| Formula | Case | Functional | Remark | Ge 3d5/2 binding energy (referenced to the vacuum level of the adsorbate-free surface, calibrated to one measured line) [eV] | ΔBE(Ge 3d5/2) vs. the substrate peak [eV] | Ge 3d5/2 BE shift from the substrate line (initial-state part only) [eV] | Screening component of the substrate-referenced germanium 3d5/2 binding-energy shift [eV] |
|---|---|---|---|---|---|---|---|
| Ge(100)-(2×1) with one OH and one H coadsorbed on each dimer in a non-alternating arrangement along the row | surface Ge atom (bonded to 3 Ge, and to I of the adsorbate; 1.7 Å below the adsorbate-free surface's top heavy atom) beside reacted SiH2I2 (split into H3IO2Si (with H2O2 from the slab, with no bond to the surface), H (on Ge) and I (on Ge)), surface coverage 0.78 nm⁻² | r2SCAN ΔSCF on r2SCAN+rVV10 geometries | its lab check passed, but had no case like this; a 3p hole stands in for the 3d one; other products may be lower | 34.34 | 0.49 | 0.40 | 0.09 |
| bare Si0.5Ge0.5(100), with buckled dimers (p(2×2)) | surface Ge atom (bonded to Si and Ge, and to F and N of the adsorbate; 0.4 Å below the adsorbate-free surface's top heavy atom) beside reacted NF3 (split into FN (on Ge and Si), F (on Si) and F (on Ge)), coverage 0.82 per nm² | r2SCAN ΔSCF on r2SCAN+rVV10 geometries | one random arrangement of the alloy; a 3p hole stands in for the 3d one; other products may be lower | 35.21 | 1.29 | 0.80 | 0.49 |